{"compound": "antiperovskite La₃PbC", "method": "r2SCAN meta-GGA", "shear modulus [GPa]": 43, "Young's modulus [GPa]": 105}
{"compound": "La₄N₃H", "space_group": "No. 65", "method": "r2SCAN meta-GGA", "shear modulus [GPa]": 53, "Young's modulus [GPa]": 135}
{"compound": "fcc Pd", "experimental value": "shear modulus 43 GPa (polycrystal, coarse-grained, fully dense), Young's modulus 117 GPa (cold worked)", "method": "DFT (PBEsol)", "shear modulus [GPa]": 51, "Young's modulus [GPa]": 141}
{"compound": "LaPN₂", "space_group": "No. 15", "method": "r2SCAN meta-GGA", "shear modulus [GPa]": 30, "Young's modulus [GPa]": 80}
{"compound": "wurtzite TlAs", "method": "r2SCAN meta-GGA", "shear modulus [GPa]": 21, "Young's modulus [GPa]": 55}
{"compound": "MnFe₄Si₃", "space_group": "No. 229", "method": "r2SCAN meta-GGA", "shear modulus [GPa]": 175, "Young's modulus [GPa]": 432}
{"compound": "KNaGeO3", "space_group": "Pna21", "method": "r2SCAN meta-GGA", "shear modulus [GPa]": 27, "Young's modulus [GPa]": 68}
{"compound": "Ba₂CuScO₄", "space_group": "No. 123", "method": "r²SCAN+U", "shear modulus [GPa]": 37, "Young's modulus [GPa]": 100}
{"compound": "Sr2Sn", "space_group": "Pnma", "method": "r2SCAN meta-GGA", "shear modulus [GPa]": 16, "Young's modulus [GPa]": 40}
{"compound": "BaCuScS₃", "space_group": "No. 63", "method": "r2SCAN meta-GGA", "shear modulus [GPa]": 39, "Young's modulus [GPa]": 98}
{"compound": "CaCo₂Si₂", "space_group": "No. 139", "method": "r2SCAN meta-GGA", "shear modulus [GPa]": 90, "Young's modulus [GPa]": 217}
{"compound": "gamma-Mg₂GeO₄", "experimental value": "shear modulus 110 GPa (spinel, single crystal, 298 K)", "method": "r²SCAN+rVV10", "shear modulus [GPa]": 110, "Young's modulus [GPa]": 274}